DFT results

beta-Ga₂O₃, complex formed by Ca substituting for Ga and Li substituting for Ga, charge -2, spin 1/2, on the Ga site with 4 O at a mean 1.84 Å and the Ga site with 6 O at a mean 2.00 Å, about C1 symmetry, nucleus: Ca with 6 O at 2.15 to 2.36 Å, part of the defect, 2.28 Å from the atom with the most spin; r2SCAN on HSE06 geometries (remark: the isotropic part lacks core polarization); isotropic ⁴³Ca hyperfine coupling a 4.02 MHz; axial ⁴³Ca hyperfine coupling b (A∥ = a + 2b) 0.12 MHz
alpha-Al2O3 (R-3c), Ca on Al's site next to Cl on O's site, charge +2, spin 1, about C1 symmetry, nucleus: Ca with 7 O at 2.09 to 2.84 Å and 1 Cl at 2.50 Å, part of the defect, 4.04 Å from the atom with the most spin; r2SCAN on HSE06 geometries (remark: the isotropic part lacks core polarization); isotropic ⁴³Ca hyperfine coupling a -11.1 MHz; axial ⁴³Ca hyperfine coupling b (A∥ = a + 2b) -1.84 MHz